Simulation summary

PBE0-D3(BJ)//ωB97X-D3(BJ) run on gaseous CHClI, name: chloroiodomethyl radical finished: first adiabatic ionization energy = 8.05 eV
harmonic transition-state theory on RPBE//rev-vdW-DF2 run on reaction AlH2(EtCp)* → AlH(EtCp)* + H* on Al/Ni-terminated NiAl(110) (remark: no saddle, as the path falls straight to the products) finished: log₁₀ of the forward rate constant kf (s⁻¹) at 200 °C = 10.4, log₁₀ of the forward rate constant kf (s⁻¹) at 300 °C = 10.6, log₁₀ of the forward rate constant kf (s⁻¹) at 400 °C = 10.7, log10(k_rev/s⁻¹) at 300 °C, per site at unit coverages = 10.9, log10 of the reactive sticking coefficient at 300 °C = 0.0
PBEsol run on Y-Ta co-doped m-ZrO2 (P21/c), 3.12 cat% Y and 3.12 cat% Ta, fully relaxed, single Zr30YTaO64 SQS finished: εr^S (static, mean) = 20.8, smallest eigenvalue of the static εr tensor at zero strain change = 16.9, middle principal static relative permittivity at fixed strain = 21.7, maximum principal static dielectric constant, strain-clamped = 23.7
LAK + Landauer transport run on substitutional B (Si site) at the (101) twin boundary of NiSi in the MnP structure, solute coverage 1.98 atoms/nm² (remark: the same calculation in r2SCAN missed its lab check on pure metals' clean boundaries; a lower structure may exist; may not be converged) finished: additional specific resistance due to the solute = 0.33 fΩ m², resistance–area product (RA) = 2.08 fΩ m², mean electron reflection probability = 56.3 %, Landauer G/A = 0.2702 ×10¹⁵ S/m²